Calculated properties

triclinic NiCoO₃ (space group P1̄, triclinic) by r2SCAN+U -> atomic volume 9 Å3/atom
Co3Ga4 (space group Im-3m) by DFT (r2SCAN) -> atomic volume 13 Å3/atom
monoclinic Ra₂BaCoO₄(O₂) (space group C2/c, monoclinic) by r2SCAN+U -> atomic volume 18 Å3/atom
monoclinic copper(II) hexafluorotitanate (space group P2₁/c, monoclinic) by r2SCAN+U+rVV10 -> atomic volume 12 Å3/atom
cubic BaSr₃Mn₄O₁₂ (space group Im3̄m, cubic) by r2SCAN+U -> atomic volume 11 Å3/atom
rhombohedral Fe₆GaSi (space group R3̄m, rhombohedral) by DFT (r2SCAN) -> atomic volume 12 Å3/atom
rhombohedral Fe₃CoGe₄ (space group R3, rhombohedral) by DFT (r2SCAN) -> atomic volume 13 Å3/atom
trigonal LiRu₇Rh₄ (space group P3m1, trigonal) by DFT (r2SCAN) -> atomic volume 14 Å3/atom
cubic NaBiTe₂ (space group Fd3̄m, cubic) by r2SCAN+rVV10 -> atomic volume 32 Å3/atom
orthorhombic InAlSb₂ (space group Pna2₁, orthorhombic) by r2SCAN+rVV10 -> atomic volume 32 Å3/atom
orthorhombic ZnAlSbTe (space group Pmn2₁, orthorhombic) by DFT (r2SCAN) -> atomic volume 29 Å3/atom
rhombohedral TlScS₂ (space group R3̄m, rhombohedral) by r2SCAN+rVV10 -> atomic volume 23 Å3/atom